Within DFT-r2SCAN, orthorhombic Hf5Ru6In intermetallic [Immm] is found to have a V/N of 16.7 A^3/atom.

Within DFT-r2SCAN, monoclinic Pd3Au2Zn2 intermetallic [C2/m] is found to have a V/N of 15.3 A^3/atom.